First-principles data

With r2SCAN+rVV10, we obtain for a free-standing (110) slab of monoclinic (P21/c) HfO2 with 8 cation layers (H2O coverage of 4 per 38 Å² on each side) (remark: not checked against measurements; some molecules are loosely bound and turn easily; sensitive to the arrangement of H; the k-mesh can miss a band edge) an ionization energy averaged over both surfaces of 6.72 eV, an electron affinity E_vac − E_C (avg. of both sides) of 1.96 eV and a calculated bandgap (counting any surface states) of 4.76 eV.

Calculations on a free-standing (001) film of 6 cation layers cut from polar orthorhombic (Pca21) ZrO2 (polar axis c, with 1 × (F⁻ added on the positive face and O replaced by F on the negative face) per 27 Å² cell) with r2SCAN+rVV10 (remark: the same calculation in HSE06 missed its lab check; the k-mesh can miss a band edge) yield an ionisation potential from the bulk valence band maximum at the positively polarised face of 6.60 eV and an ionization energy from the bulk VBM at the negative polar surface of 7.67 eV.